Computed values

Calculations on BaSn5 [Immm] with r2SCAN yield a mean Bader basin volume (Ba) of 28.6 Å³ and a mean Bader basin volume (Sn) of 31.5 Å³.
With r2SCAN, we obtain for MgSc2Hf3N6 [C2/m] a reflectance (450 nm) of 12 %, a reflectance (550 nm) of 3 %, a reflectance (633 nm) of 59 % and a reflectance (650 nm) of 66 %.